{"formula": "KBa2CeF8", "sg": "I-4m2", "xc": "r²SCAN+U", "mean Bader basin volume (K) [Å³]": 18.7, "mean Bader basin volume (Ba) [Å³]": 24.0, "mean Bader basin volume (Ce) [Å³]": 17.7, "mean Bader basin volume (F) [Å³]": 16.1}
{"formula": "YRh6As4", "sg": "P-6m2", "xc": "r²SCAN", "volume [Å³ per atom]": 15.5}
{"formula": "TbFe2Al10", "sg": "Cmcm", "xc": "r²SCAN", "nearest neighbours (Fe–Al) [Å]": 2.50, "nearest neighbours (Al–Al) [Å]": 2.55, "nearest neighbours (Tb–Al) [Å]": 3.09}
{"formula": "tuite (tricalcium orthophosphate)", "xc": "GW (G₀W₀@r²SCAN)", "calculated least direct gap [eV]": 8.94, "quasiparticle weight at valence top": 0.81, "quasiparticle weight at conduction bottom": 0.86}